Calculated properties

bare W(110) slab, reaction Ru(EtCp)2 → C14H17Ru* + H* (by C-H scission; Ru(EtCp)2 = bis(ethylcyclopentadienyl)ruthenium) at a full inhibitor layer of acetic acid (bound by AcOH → C2H3O2* + ½ H2; 7.4 per nm²), less one molecule per cell,, in-plane cell area 1.48 nm², pressure of the gas 10 Pa
functional: transition-state theory on rev-vdW-DF2//r²SCAN+rVV10
remark: not checked against measurements; assumes that the H is carried off; with estimated vibrations
log10 of the net turnover frequency in s⁻¹ at 150 °C, neglecting competing reactions: -17.1
log10 of the net turnover frequency in s⁻¹ at 250 °C, neglecting competing reactions: -14.2
log10 of the net turnover frequency in s⁻¹ at 350 °C, neglecting competing reactions: -12.2